Simulation summary

crystal	system	method	remark	mean shift in O 1s core-electron binding energy (ΔCEBE) across 8 sites, measured from the oxygen average in the defect-free film [eV]	O 1s core-level binding energy shift relative to the O average in the defect-free film (minimum over 8 sites) [eV]	ΔBE(O 1s) relative to the O mean in the defect-free film (max of 8 sites) [eV]	intersite spread in the chemical shift of the O 1s photoelectron binding energy (1σ, 8 sites) [eV]
low-density amorphous structure of InGaZnO4 at 4.75 grams per cubic centimetre	O atom (of those within 4 Å) whose 1s level changes most at an O vacancy holding two H (charge 0)	r2SCAN ΔSCF	not checked against measurements; a learned potential made the glass	-0.06	-0.56	0.62	0.36